DD-PBE0 on HSE06 geometries run on wurtzite AlN, (Zn_Al + Li_Al) complex, charge 0, spin 3/2, about Cs symmetry, nucleus: Al with 4 N at 1.87 to 1.89 Å, 1.89 Å from the atom with the most spin, mean of 2 alike, the higher in isotropic coupling's size of 2 such (remark: the isotropic part lacks core polarization) finished: isotropic ²⁷Al HFCC = -9.18 MHz, ²⁷Al anisotropic hyperfine constant b (A∥ = a + 2b) = 0.38 MHz